First-principles data

crystal  system  theory  mean length of the B atom's bonds to the host (in an adatom's place) [Å]  avg. B-host bond length (B in atomic layer 2) [Å]  d̄_B-host, fourth atomic layer [Å]  average bond length between a B atom in the sixth atomic layer and its host neighbors [Å]
clean AlN(000-1)-2×2 with Al adatoms  neutral B atom on Al's site, 1.00 nm² cell  r²SCAN+rVV10  1.86  1.69  1.67  1.67